First-principles data

formula; case; functional; remark; result
amorphous indium zinc oxide with an atomic In:Zn ratio of 1:5; "O atom (neighbours Zn at 1.91 Å (which has 3 O), Zn at 2.07 Å (4 O), Zn at 2.14 Å (4 O), In at 2.14 Å (5 O); 2.35 Å from the defect) at an O vacancy (charge +2; the missing O was bonded to 1 In and 3 Zn; nearest metals Zn at 1.7 Å, Zn at 1.9 Å, Zn at 2.5 Å, In at 2.7 Å and Zn at 3.3 Å), 1 eV smearing, energy calibration from the experimental ZnO peak position"; r2SCAN with a full core hole; "not checked against measurements; a learned potential made the glass; includes a lasting rearrangement of the glass"; "O K-edge XANES peak height (absolute cross section, peak 1 of 2) 1.15 Mb; cross section at the 2nd of 2 maxima in the O K-edge NEXAFS 0.50 Mb"
amorphous In-Zn oxide (In:Zn = 1:1); O atom (neighbours In at 2.12 Å (which has 5 O), In at 2.14 Å (6 O), In at 2.16 Å (5 O)), defect-free, quenched sample 7, 1 eV broadening, energy scale calibrated to ZnO's measured peak; LAK with a full core hole on r2SCAN geometries; "not checked against measurements; a learned potential made the glass"; "O K-edge XANES peak height (absolute cross section, peak 1 of 3) 1.00 Mb; cross section at the 2nd of 3 maxima in the O K-edge NEXAFS 0.64 Mb; O K-edge XANES peak cross-section (peak 3 of 3) 0.66 Mb"
amorphous gallium zinc oxide with an atomic Ga:Zn ratio of 1:5; O atom (neighbours Ga at 1.89 Å (which has 4 O), Zn at 2.00 Å (4 O), Zn at 2.03 Å (4 O), Zn at 2.11 Å (5 O)), sample 3, generated by quenching, no defect introduced, smeared by 1 eV, energy axis anchored to the peak position measured for ZnO; r2SCAN with a full core hole; "not checked against measurements; a learned potential made the glass"; "O K-edge XANES peak height (absolute cross section, peak 1 of 2) 1.41 Mb; cross section at the 2nd of 2 maxima in the O K-edge NEXAFS 0.55 Mb"
amorphous indium zinc oxide with an atomic In:Zn ratio of 2:1; O atom (neighbours Zn at 1.91 Å (which has 4 O), Zn at 1.93 Å (4 O), In at 2.10 Å (6 O)), sample 5, generated by quenching, no defect introduced, smeared by 1 eV, energy axis anchored to the peak position measured for ZnO; r2SCAN with a full core hole; "not checked against measurements; a learned potential made the glass"; "O K-edge XANES peak height (absolute cross section, peak 1 of 4) 0.87 Mb; cross section at the 2nd of 4 maxima in the O K-edge NEXAFS 0.76 Mb; O K-edge XANES peak cross-section (peak 3 of 4) 0.57 Mb; O K-edge XAS peak cross-section (peak 4 of 4) 0.44 Mb"
a-InGaZnO4 obtained at a quenching rate of 3 K ps⁻¹; O atom (neighbours Ga at 1.84 Å (which has 4 O), Ga at 1.97 Å (5 O), In at 2.15 Å (6 O)), sample 8, generated by quenching, no defect introduced, smeared by 1 eV, energy axis anchored to the peak position measured for ZnO; LAK with a full core hole on r2SCAN geometries; "not checked against measurements; a learned potential made the glass"; "O K-edge XANES peak height (absolute cross section, peak 1 of 4) 0.95 Mb; cross section at the 2nd of 4 maxima in the O K-edge NEXAFS 0.78 Mb; O K-edge XANES peak cross-section (peak 3 of 4) 0.75 Mb; O K-edge XAS peak cross-section (peak 4 of 4) 0.44 Mb"
amorphous gallium zinc oxide with an atomic Ga:Zn ratio of 1:2; O atom (neighbours Ga at 1.91 Å (which has 4 O), Zn at 2.00 Å (4 O), Zn at 2.00 Å (4 O), Zn at 2.04 Å (4 O)), sample 5, generated by quenching, no defect introduced, smeared by 1 eV, energy axis anchored to the peak position measured for ZnO; r2SCAN with half a core hole; "not checked against measurements; a learned potential made the glass"; "O K-edge XANES peak height (absolute cross section, peak 1 of 3) 1.03 Mb; cross section at the 2nd of 3 maxima in the O K-edge NEXAFS 1.03 Mb; O K-edge XANES peak cross-section (peak 3 of 3) 1.12 Mb"
amorphous In2O3 (a-In2O3); O atom (neighbours In at 2.14 Å (which has 6 O), In at 2.16 Å (6 O), In at 2.16 Å (6 O), In at 2.20 Å (6 O)), sample 5, generated by quenching, no defect introduced, smeared by 1 eV, energy axis anchored to the peak position measured for ZnO; r2SCAN with half a core hole; "not checked against measurements; a learned potential made the glass"; "O K-edge XANES peak height (absolute cross section, peak 1 of 2) 1.49 Mb; cross section at the 2nd of 2 maxima in the O K-edge NEXAFS 1.16 Mb"
amorphous indium gallium oxide with an atomic In:Ga ratio of 1:2; "O atom (neighbours Ga at 1.94 Å (which has 5 O), In at 2.20 Å (6 O), In at 2.22 Å (5 O), In at 2.46 Å (5 O); 1.55 Å from the defect) at an O vacancy (charge 0; the missing O was bonded to 2 In and 1 Ga; nearest metals Ga at 1.6 Å, In at 1.7 Å, In at 2.7 Å, In at 2.9 Å and Ga at 3.4 Å), 1 eV smearing, energy calibration from the experimental ZnO peak position"; r2SCAN with half a core hole; "not checked against measurements; a learned potential made the glass"; "O K-edge XANES peak height (absolute cross section, peak 1 of 5) 0.64 Mb; cross section at the 2nd of 5 maxima in the O K-edge NEXAFS 1.01 Mb; O K-edge XANES peak cross-section (peak 3 of 5) 0.67 Mb; O K-edge XAS peak cross-section (peak 4 of 5) 0.75 Mb; O K-edge XAS peak cross-section (peak 5 of 5) 0.54 Mb"